Simulation summary

crystal & space group & method & m$_{e}$* [m_0] \\
\hline
HgGaAlS$_{3}$Se & P1, no. 1 & PBEsol & 0.19 \\